Relaxed structures from a DFT study of SiH3SiHSiH3 adsorbed on Ni/Si-terminated NiSi(111) precovered with 1.3 iPr-amd per nm²

They can include metastable forms and reference structures, such as a clean host or a free molecule. Learned potentials proposed many of the starting structures, and made any amorphous part.

A slab (C16H41N4Ni56Si67), relaxed in rev-vdW-DF2 with the first 68 atoms held:
184
Lattice="12.7812 0 0 -2.3901 12.0786 0 0 0 27.5" pbc="T T F"
Si 12.391 1.375 6
Si 5.402 4.395 6
Si 11.195 7.415 6
Si 4.207 10.434 6
Ni 7.761 0.351 6.214
Ni 0.773 3.371 6.214
Ni 6.566 6.391 6.214
Ni -0.422 9.41 6.214
Si 2.795 2.331 6.349
Si 8.588 5.351 6.349
Si 1.6 8.37 6.349
Si 7.393 11.39 6.349
Si 8.068 2.721 6.425
Si 1.08 5.741 6.425
Si 6.873 8.76 6.425
Si -0.115 11.78 6.425
Ni 10.09 1.681 6.56
Ni 3.102 4.701 6.56
Ni 8.895 7.721 6.56
Ni 1.907 10.74 6.56
Si 5.46 0.657 6.774
Si 11.253 3.677 6.774
Si 4.265 6.697 6.774
Si 10.058 9.716 6.774
Ni 4.741 2.824 7.511
Ni 10.534 5.844 7.511
Ni 3.546 8.863 7.511
Ni 9.339 11.883 7.511
Ni 1.213 1.257 7.78
Ni 7.007 4.277 7.78
Ni 0.018 7.296 7.78
Ni 5.811 10.316 7.78
Si 7.483 0.404 8.517
Si 0.494 3.424 8.517
Si 6.288 6.443 8.517
Si -0.701 9.463 8.517
Ni 8.646 2.4 8.731
Ni 1.658 5.42 8.731
Ni 7.451 8.439 8.731
Ni 0.463 11.459 8.731
Si 10.668 1.36 8.866
Si 3.16 1.75 8.942
Si 3.68 4.379 8.866
Si 8.953 4.77 8.942
Si 9.473 7.399 8.866
Si 1.965 7.789 8.942
Si 2.485 10.419 8.866
Si 7.758 10.809 8.942
Ni 5.182 0.71 9.077
Ni 10.975 3.73 9.077
Ni 3.987 6.749 9.077
Ni 9.78 9.769 9.077
Si 6.345 2.706 9.291
Si -0.643 5.725 9.291
Si 5.15 8.745 9.291
Si -1.838 11.765 9.291
Ni -0.167 1.853 10.028
Ni 5.627 4.873 10.028
Ni -1.362 7.892 10.028
Ni 4.432 10.912 10.028
Ni 9.087 0.286 10.296
Ni 2.099 3.305 10.296
Ni 7.892 6.325 10.296
Ni 0.903 9.345 10.296
Si 8.368 2.453 11.033
Si 1.38 5.472 11.033
Si 7.173 8.492 11.033
Si 0.185 11.512 11.033
Ni 9.529 4.459 11.246
Ni 2.539 7.468 11.225
Ni 8.322 10.505 11.208
Ni 3.729 1.439 11.281
Si 5.765 0.391 11.434
Si 11.022 0.805 11.422
Si 11.557 3.407 11.398
Si 4.553 6.413 11.409
Si 10.333 9.425 11.397
Si 4.049 3.79 11.471
Si 9.829 6.826 11.47
Si 2.83 9.856 11.459
Ni -2.145 11.794 11.532
Ni 6.076 2.734 11.58
Ni -0.93 5.767 11.588
Ni 4.873 8.806 11.607
Si 7.235 4.741 11.733
Si 0.246 7.766 11.783
Si 6.025 10.809 11.782
Si 1.435 1.715 11.87
Ni -0.499 9.945 12.503
Ni 0.701 3.921 12.611
Ni 6.488 6.939 12.556
Ni 7.584 0.914 12.841
Ni 9.91 2.342 12.825
Ni 2.952 5.344 12.835
Ni 8.745 8.403 12.82
Ni 1.775 11.396 12.897
Ni 11.524 0.46 13.611
Si 9.16 4.431 13.614
Si 2.172 7.389 13.59
Si 8.062 10.48 13.563
Si 3.476 1.4 13.669
Ni 4.563 3.472 13.73
Ni 10.283 6.511 13.696
Ni 3.284 9.487 13.676
Si -1.677 11.442 13.838
Si 11.859 2.83 13.912
Ni 6.843 4.689 13.891
Si -0.579 5.379 13.96
Si 4.898 5.831 13.987
Ni -0.173 7.646 13.974
Si 5.13 8.275 13.951
Si 10.688 8.89 14
Ni 5.706 10.513 14.008
Ni 1.103 1.696 14.151
Si 6.544 2.456 14.192
Si 1.06 9.55 14.208
Si 3.69 11.772 14.16
Si 9.329 0.557 14.275
Si 2.34 3.638 14.286
Si 8.062 6.666 14.255
H 2.36 5.907 15.666
H 9.268 0.785 15.764
H 12.203 0.51 15.949
N 5.914 0.043 15.98
N 6.84 2.188 16.031
Si 6.721 9.767 15.968
H 1.816 11.008 15.961
N 0.865 1.931 16.134
H 9.366 3.222 16.088
N 2.016 3.938 16.051
H 7.055 4.205 16.073
H 8.009 10.524 16.257
Si 7.51 7.559 16.362
H 3.634 9.384 16.495
C 6.567 1.028 16.635
C 2.258 5.31 16.59
H 4.407 5.057 16.749
C 2.56 11.265 16.743
H -0.947 11.397 16.712
C -0.013 0.932 16.801
C 1.391 2.956 16.771
C 7.306 3.389 16.786
H 0.111 5.62 16.891
C 8.811 3.468 17.006
H 6.489 6.743 17.111
H 10.426 8.638 17.092
H 5.878 10.104 17.172
H 11.332 2.474 17.346
H 9.076 4.496 17.297
C 3.58 5.482 17.335
C 1.069 5.923 17.341
H 1.128 7.019 17.256
C 3.075 9.925 17.271
H 3.767 0.902 17.381
C -1.666 11.832 17.425
H 3.783 6.558 17.466
H 2.2 9.312 17.543
H 10.845 0.809 17.741
C 11.695 1.509 17.729
Si 9.404 7.759 17.74
H 10.385 11.05 17.682
H 9.151 2.798 17.807
C 1.769 12.037 17.796
C 7.058 0.763 18.036
H 5.478 3.37 17.992
H 10.065 6.446 18.04
H 8.096 1.11 18.111
C 6.524 3.699 18.068
H 0.916 11.417 18.097
H 6.523 4.789 18.215
H 3.707 10.023 18.165
H 4.661 11.769 18.237
H 1.26 0.029 18.345
C 1.389 3.053 18.278
H 3.583 5.021 18.334
H 1.061 5.672 18.41
H 2.256 3.621 18.625
H 4.734 0.175 18.706
H 1.438 2.052 18.717
H 0.484 3.547 18.656
H 6.477 1.278 18.808
H 12.029 1.643 18.767
H 6.979 3.253 18.963
H 9.037 8.377 19.058

A slab (C16H41N4Ni56Si67), relaxed in rev-vdW-DF2 with the first 68 atoms held:
184
Lattice="12.7812 0 0 -2.3901 12.0786 0 0 0 27.5" pbc="T T F"
Si 12.391 1.375 6
Si 5.402 4.395 6
Si 11.195 7.415 6
Si 4.207 10.434 6
Ni 7.761 0.351 6.214
Ni 0.773 3.371 6.214
Ni 6.566 6.391 6.214
Ni -0.422 9.41 6.214
Si 2.795 2.331 6.349
Si 8.588 5.351 6.349
Si 1.6 8.37 6.349
Si 7.393 11.39 6.349
Si 8.068 2.721 6.425
Si 1.08 5.741 6.425
Si 6.873 8.76 6.425
Si -0.115 11.78 6.425
Ni 10.09 1.681 6.56
Ni 3.102 4.701 6.56
Ni 8.895 7.721 6.56
Ni 1.907 10.74 6.56
Si 5.46 0.657 6.774
Si 11.253 3.677 6.774
Si 4.265 6.697 6.774
Si 10.058 9.716 6.774
Ni 4.741 2.824 7.511
Ni 10.534 5.844 7.511
Ni 3.546 8.863 7.511
Ni 9.339 11.883 7.511
Ni 1.213 1.257 7.78
Ni 7.007 4.277 7.78
Ni 0.018 7.296 7.78
Ni 5.811 10.316 7.78
Si 7.483 0.404 8.517
Si 0.494 3.424 8.517
Si 6.288 6.443 8.517
Si -0.701 9.463 8.517
Ni 8.646 2.4 8.731
Ni 1.658 5.42 8.731
Ni 7.451 8.439 8.731
Ni 0.463 11.459 8.731
Si 10.668 1.36 8.866
Si 3.16 1.75 8.942
Si 3.68 4.379 8.866
Si 8.953 4.77 8.942
Si 9.473 7.399 8.866
Si 1.965 7.789 8.942
Si 2.485 10.419 8.866
Si 7.758 10.809 8.942
Ni 5.182 0.71 9.077
Ni 10.975 3.73 9.077
Ni 3.987 6.749 9.077
Ni 9.78 9.769 9.077
Si 6.345 2.706 9.291
Si -0.643 5.725 9.291
Si 5.15 8.745 9.291
Si -1.838 11.765 9.291
Ni -0.167 1.853 10.028
Ni 5.627 4.873 10.028
Ni -1.362 7.892 10.028
Ni 4.432 10.912 10.028
Ni 9.087 0.286 10.296
Ni 2.099 3.305 10.296
Ni 7.892 6.325 10.296
Ni 0.903 9.345 10.296
Si 8.368 2.453 11.033
Si 1.38 5.472 11.033
Si 7.173 8.492 11.033
Si 0.185 11.512 11.033
Ni 3.733 1.439 11.246
Ni 9.527 4.441 11.226
Ni 2.506 7.486 11.268
Ni 8.308 10.5 11.251
Si 5.772 0.39 11.411
Si 11.564 3.388 11.419
Si 4.539 6.409 11.412
Si 9.821 6.824 11.448
Si 10.344 9.444 11.384
Si 2.83 9.864 11.448
Si 11.028 0.786 11.451
Si 4.032 3.812 11.467
Ni -0.945 5.747 11.544
Ni 4.828 8.772 11.535
Ni 6.06 2.75 11.582
Ni -2.122 11.805 11.586
Si 1.441 1.723 11.771
Si 7.234 4.749 11.792
Si 0.215 7.757 11.864
Si 6.008 10.777 11.887
Ni 6.489 6.938 12.538
Ni 7.708 0.908 12.616
Ni 0.73 3.925 12.579
Ni -0.501 9.965 12.593
Ni 9.954 2.353 12.832
Ni 2.951 5.393 12.84
Ni 8.72 8.373 12.832
Ni 1.76 11.427 12.84
Si 3.406 1.436 13.612
Si 9.199 4.387 13.604
Ni 10.312 6.486 13.645
Si 8.053 10.477 13.616
Ni 11.539 0.483 13.671
Ni 4.537 3.517 13.672
Si 2.22 7.457 13.659
Ni 3.311 9.545 13.677
Si 5.253 8.436 13.834
Si -0.476 5.424 13.873
Si 10.651 8.905 13.903
Ni 1.073 1.643 13.964
Si 6.452 2.382 13.955
Si 11.919 2.854 13.973
Ni 6.845 4.655 13.989
Si 4.9 5.876 14.014
Si -1.708 11.449 13.96
Si 3.721 11.905 13.964
Si 8.102 6.545 14.226
Ni -0.127 7.76 14.151
Ni 5.739 10.765 14.214
Si 9.344 0.657 14.272
Si 2.326 3.632 14.295
Si 1.105 9.706 14.278
H 1.371 11.939 15.694
H 9.822 2.805 15.756
H 10.906 6.588 15.912
H 7.344 8.527 15.977
N 0.715 10.037 16.024
N 9.292 0.864 16.064
N -0.493 8.071 16.102
N 5.997 10.823 16.242
H 4.931 9.087 16.334
H 2.133 7.392 16.466
Si 2.535 4.112 16.603
C 1.148 11.342 16.596
H 5.072 2.058 16.708
C 9.696 2.171 16.651
C 0.008 9.113 16.735
H 3.208 10.728 16.726
H 7.648 2.863 16.843
C 11.368 7.115 16.769
C 6.635 11.823 16.809
H 11.774 1.524 16.899
H -0.032 5.457 16.902
H -0.935 11.942 16.891
C 6.907 8.627 16.984
H 9.835 8.642 16.967
C 5.7 9.559 16.968
H 4.361 6.678 17.072
H 2.644 1.121 17.228
Si 2.908 6.359 17.217
C 2.445 0.045 17.337
H 11.468 3.219 17.291
H 6.61 7.623 17.328
C 11.052 2.205 17.375
C 2.459 11.222 17.361
C 8.563 2.814 17.451
Si 4.54 3.224 17.474
H 1.415 3.578 17.457
H 5.594 4.285 17.477
H 9.351 7.02 17.501
C 10.181 7.745 17.503
H 5.23 0.142 17.622
C -0.701 6.027 17.564
H 8.841 3.847 17.717
H 7.687 9.006 17.659
H 11.332 5.328 17.968
H 8.316 11.851 18.106
C -0.158 9.295 18.223
C 7.224 11.76 18.197
H 2.359 10.646 18.291
H 10.978 1.967 18.445
H 8.337 2.277 18.384
H -0.105 6.404 18.408
C 5.078 9.671 18.382
H 0.015 11.907 18.413
H 10.384 8.013 18.548
H 4.243 8.959 18.464
H -1.057 9.883 18.454
H 4.686 10.672 18.593
H 2.571 6.519 18.675
H -0.248 8.326 18.718
H 0.703 9.812 18.651
H 7.006 10.824 18.701
H 9.267 0.506 18.832
H 4.337 2.781 18.897
H 5.795 9.406 19.174

A slab (C16H41N4Ni56Si67), relaxed in rev-vdW-DF2 with the first 68 atoms held:
184
Lattice="12.7812 0 0 -2.3901 12.0786 0 0 0 27.5" pbc="T T F"
Si 12.391 1.375 6
Si 5.402 4.395 6
Si 11.195 7.415 6
Si 4.207 10.434 6
Ni 7.761 0.351 6.214
Ni 0.773 3.371 6.214
Ni 6.566 6.391 6.214
Ni -0.422 9.41 6.214
Si 2.795 2.331 6.349
Si 8.588 5.351 6.349
Si 1.6 8.37 6.349
Si 7.393 11.39 6.349
Si 8.068 2.721 6.425
Si 1.08 5.741 6.425
Si 6.873 8.76 6.425
Si -0.115 11.78 6.425
Ni 10.09 1.681 6.56
Ni 3.102 4.701 6.56
Ni 8.895 7.721 6.56
Ni 1.907 10.74 6.56
Si 5.46 0.657 6.774
Si 11.253 3.677 6.774
Si 4.265 6.697 6.774
Si 10.058 9.716 6.774
Ni 4.741 2.824 7.511
Ni 10.534 5.844 7.511
Ni 3.546 8.863 7.511
Ni 9.339 11.883 7.511
Ni 1.213 1.257 7.78
Ni 7.007 4.277 7.78
Ni 0.018 7.296 7.78
Ni 5.811 10.316 7.78
Si 7.483 0.404 8.517
Si 0.494 3.424 8.517
Si 6.288 6.443 8.517
Si -0.701 9.463 8.517
Ni 8.646 2.4 8.731
Ni 1.658 5.42 8.731
Ni 7.451 8.439 8.731
Ni 0.463 11.459 8.731
Si 10.668 1.36 8.866
Si 3.16 1.75 8.942
Si 3.68 4.379 8.866
Si 8.953 4.77 8.942
Si 9.473 7.399 8.866
Si 1.965 7.789 8.942
Si 2.485 10.419 8.866
Si 7.758 10.809 8.942
Ni 5.182 0.71 9.077
Ni 10.975 3.73 9.077
Ni 3.987 6.749 9.077
Ni 9.78 9.769 9.077
Si 6.345 2.706 9.291
Si -0.643 5.725 9.291
Si 5.15 8.745 9.291
Si -1.838 11.765 9.291
Ni -0.167 1.853 10.028
Ni 5.627 4.873 10.028
Ni -1.362 7.892 10.028
Ni 4.432 10.912 10.028
Ni 9.087 0.286 10.296
Ni 2.099 3.305 10.296
Ni 7.892 6.325 10.296
Ni 0.903 9.345 10.296
Si 8.368 2.453 11.033
Si 1.38 5.472 11.033
Si 7.173 8.492 11.033
Si 0.185 11.512 11.033
Ni 9.51 4.48 11.25
Ni 2.562 7.454 11.23
Ni 8.329 10.481 11.218
Ni 3.716 1.444 11.265
Si 5.709 0.344 11.396
Si 11.542 3.413 11.404
Si 4.053 3.799 11.411
Si 4.607 6.436 11.412
Si 10.359 9.434 11.396
Si 11.001 0.789 11.469
Si 9.826 6.841 11.463
Si 2.849 9.803 11.496
Ni -2.159 11.792 11.521
Ni 6.076 2.745 11.599
Ni -0.93 5.778 11.599
Ni 4.883 8.779 11.562
Si 0.268 7.761 11.787
Si 6.047 10.783 11.754
Si 1.409 1.712 11.864
Si 7.212 4.773 11.864
Ni 7.661 0.877 12.491
Ni -0.468 9.941 12.524
Ni 0.701 3.914 12.596
Ni 9.926 2.367 12.822
Ni 2.942 5.316 12.807
Ni 6.463 7.028 12.759
Ni 8.761 8.441 12.827
Ni 1.738 11.338 12.843
Si 3.414 1.345 13.633
Ni 4.503 3.428 13.628
Si 9.245 4.463 13.62
Si 2.273 7.406 13.595
Si 7.99 10.492 13.62
Ni 11.479 0.491 13.688
Ni 10.294 6.543 13.703
Ni 3.409 9.468 13.742
Si -1.75 11.43 13.813
Si 6.346 2.175 13.944
Si 4.863 5.78 13.891
Ni 5.655 10.764 13.91
Si 11.876 2.856 13.969
Si -0.557 5.388 13.969
Ni -0.11 7.656 13.984
Si 10.743 8.91 13.963
Si 3.661 11.842 14.005
Ni 6.888 4.684 14.149
Si 9.229 0.622 14.235
Ni 1.099 1.668 14.163
Si 5.465 8.496 14.218
Si 2.31 3.622 14.264
Si 8.097 6.79 14.309
Si 1.152 9.554 14.27
H 2.429 5.855 15.702
H 6.948 4.646 15.847
Si 7.269 3.054 15.908
N 2.044 3.887 16.04
H 9.953 6.999 15.987
H 4.631 10.013 16.034
N 7.934 7.29 16.064
N 5.818 8.364 16.081
H -2.119 12.011 16.13
N 1.18 1.754 16.177
H 0.295 11.609 16.342
H 10.538 2.946 16.426
H 9.543 9.377 16.543
H 4.486 4.731 16.639
C 2.373 5.221 16.605
C 6.827 7.743 16.703
C 1.633 2.822 16.793
C 9.243 7.236 16.805
H 3.112 8.28 16.777
C 0.822 0.506 16.895
H 4.303 2.124 16.911
C 4.987 9.363 16.854
H 0.275 5.647 16.979
Si 9.252 2.537 17.08
C 3.763 5.295 17.247
H 6.73 10.609 17.205
C -0.331 11.751 17.238
H 4.099 6.338 17.266
C 9.658 8.611 17.327
H 9.257 1.075 17.376
Si 5.685 2.244 17.466
H 8.883 5.211 17.495
C 1.251 5.833 17.453
H 1.388 6.923 17.501
C 3.705 8.853 17.504
H 10.723 8.577 17.608
H -0.639 10.756 17.597
C 5.822 10.288 17.739
H 6.141 0.864 17.84
H 11.863 1.415 17.849
C 9.419 6.111 17.821
H 3.103 9.729 17.794
H 10.488 5.855 17.887
H 5.228 11.191 17.946
H 2.685 0.138 18.016
C 12.603 0.629 18.055
H 9.665 11.756 18.14
C 6.703 7.438 18.177
H 9.088 8.932 18.213
C 1.728 2.902 18.297
H 3.801 4.913 18.278
H 6.798 6.347 18.291
H 9.21 3.201 18.431
H 3.857 8.244 18.408
H 1.227 5.453 18.484
H 2.45 3.654 18.615
H 5.73 7.732 18.568
H 2.045 1.941 18.708
H 5.605 3.025 18.749
H 0.749 3.152 18.734
H 6.109 9.854 18.707
H 9.077 6.367 18.833
H 7.483 7.904 18.788
H 0.286 0.827 19.03

A slab (C16H41N4Ni56Si67), relaxed in rev-vdW-DF2 with the first 68 atoms held:
184
Lattice="12.7812 0 0 -2.3901 12.0786 0 0 0 27.5" pbc="T T F"
Si 12.391 1.375 6
Si 5.402 4.395 6
Si 11.195 7.415 6
Si 4.207 10.434 6
Ni 7.761 0.351 6.214
Ni 0.773 3.371 6.214
Ni 6.566 6.391 6.214
Ni -0.422 9.41 6.214
Si 2.795 2.331 6.349
Si 8.588 5.351 6.349
Si 1.6 8.37 6.349
Si 7.393 11.39 6.349
Si 8.068 2.721 6.425
Si 1.08 5.741 6.425
Si 6.873 8.76 6.425
Si -0.115 11.78 6.425
Ni 10.09 1.681 6.56
Ni 3.102 4.701 6.56
Ni 8.895 7.721 6.56
Ni 1.907 10.74 6.56
Si 5.46 0.657 6.774
Si 11.253 3.677 6.774
Si 4.265 6.697 6.774
Si 10.058 9.716 6.774
Ni 4.741 2.824 7.511
Ni 10.534 5.844 7.511
Ni 3.546 8.863 7.511
Ni 9.339 11.883 7.511
Ni 1.213 1.257 7.78
Ni 7.007 4.277 7.78
Ni 0.018 7.296 7.78
Ni 5.811 10.316 7.78
Si 7.483 0.404 8.517
Si 0.494 3.424 8.517
Si 6.288 6.443 8.517
Si -0.701 9.463 8.517
Ni 8.646 2.4 8.731
Ni 1.658 5.42 8.731
Ni 7.451 8.439 8.731
Ni 0.463 11.459 8.731
Si 10.668 1.36 8.866
Si 3.16 1.75 8.942
Si 3.68 4.379 8.866
Si 8.953 4.77 8.942
Si 9.473 7.399 8.866
Si 1.965 7.789 8.942
Si 2.485 10.419 8.866
Si 7.758 10.809 8.942
Ni 5.182 0.71 9.077
Ni 10.975 3.73 9.077
Ni 3.987 6.749 9.077
Ni 9.78 9.769 9.077
Si 6.345 2.706 9.291
Si -0.643 5.725 9.291
Si 5.15 8.745 9.291
Si -1.838 11.765 9.291
Ni -0.167 1.853 10.028
Ni 5.627 4.873 10.028
Ni -1.362 7.892 10.028
Ni 4.432 10.912 10.028
Ni 9.087 0.286 10.296
Ni 2.099 3.305 10.296
Ni 7.892 6.325 10.296
Ni 0.903 9.345 10.296
Si 8.368 2.453 11.033
Si 1.38 5.472 11.033
Si 7.173 8.492 11.033
Si 0.185 11.512 11.033
Ni 3.731 1.437 11.244
Ni 9.527 4.44 11.221
Ni 8.315 10.498 11.244
Ni 2.503 7.486 11.269
Si 5.769 0.389 11.408
Si 11.564 3.389 11.418
Si 4.536 6.41 11.406
Si 10.35 9.442 11.395
Si 2.829 9.863 11.448
Si 11.026 0.788 11.457
Si 4.032 3.81 11.466
Ni -0.949 5.748 11.541
Si 9.816 6.822 11.464
Ni 4.828 8.772 11.531
Ni 6.059 2.751 11.577
Ni -2.122 11.807 11.593
Si 1.439 1.726 11.77
Si 7.236 4.747 11.793
Si 0.21 7.761 11.874
Si 6.013 10.775 11.868
Ni 6.495 6.929 12.526
Ni 7.707 0.909 12.603
Ni 0.725 3.93 12.587
Ni -0.498 9.971 12.612
Ni 9.95 2.365 12.832
Ni 2.95 5.39 12.844
Ni 8.717 8.378 12.841
Ni 1.764 11.426 12.846
Si 3.408 1.428 13.611
Si 9.202 4.416 13.599
Si 8.064 10.489 13.606
Ni 11.526 0.496 13.687
Ni 4.541 3.512 13.668
Ni 10.305 6.508 13.672
Si 2.22 7.457 13.659
Ni 3.323 9.543 13.673
Si 5.245 8.412 13.821
Si 6.462 2.385 13.943
Si -0.487 5.445 13.861
Si 10.65 8.908 13.928
Ni 1.064 1.638 13.961
Si 11.912 2.862 13.977
Ni 6.853 4.659 13.989
Si 4.907 5.866 13.993
Si -1.726 11.448 13.974
Si 3.729 11.905 13.96
Ni -0.117 7.775 14.171
Ni 5.751 10.763 14.172
Si 9.324 0.666 14.264
Si 2.333 3.61 14.287
Si 8.082 6.575 14.28
Si 1.126 9.717 14.296
H 9.866 2.775 15.727
H 1.337 11.963 15.745
H 10.935 6.63 15.995
H 5.908 8.739 16.009
N 9.16 0.897 16.057
N -0.396 8.048 16.143
N 0.824 10.012 16.065
N 6.077 10.773 16.172
H 2.193 7.285 16.484
H 5.177 2.053 16.635
C 9.634 2.187 16.632
Si 2.554 4.005 16.603
H 0.094 5.376 16.643
H 8.246 9.305 16.56
C 1.179 11.34 16.644
H 7.657 3.08 16.694
H 3.33 11.072 16.723
H 4.45 6.483 16.818
C -1.258 7.055 16.831
C 0.162 9.055 16.782
C 6.108 9.445 16.838
C 6.511 11.853 16.793
H -0.94 11.786 16.946
H 11.615 1.334 16.989
Si 3.016 6.236 17.157
C 8.539 2.983 17.343
H 11.481 3.063 17.325
C 7.498 9.05 17.328
H 4.026 9.074 17.318
H 2.552 1.027 17.357
C 10.953 2.103 17.416
C -0.487 5.885 17.426
C 2.507 11.346 17.399
C 0.033 12.014 17.41
Si 4.57 3.137 17.46
H 1.437 3.479 17.463
H 8.91 4 17.549
H 7.525 7.959 17.469
H 10.119 8.598 17.47
H 5.572 4.244 17.56
H 5.099 0.275 17.785
H 11.581 5.157 17.843
H 9.612 6.93 17.795
C 10.475 7.613 17.799
C 4.986 9.168 17.843
H 0.2 6.179 18.234
H 8.222 2.545 18.301
H 5.191 8.212 18.346
C 0.138 9.148 18.289
H 7.794 9.518 18.278
H 2.524 10.654 18.252
C 6.79 11.894 18.274
H 10.81 1.906 18.488
H 0 11.743 18.474
H 7.872 11.834 18.455
H 2.867 6.427 18.643
H 4.867 9.939 18.615
H 8.824 0.755 18.708
H 0.186 8.146 18.725
H -0.776 9.634 18.651
H 0.993 9.715 18.66
H 4.36 2.6 18.85
H 10.825 7.691 18.837
H 6.311 11.071 18.801
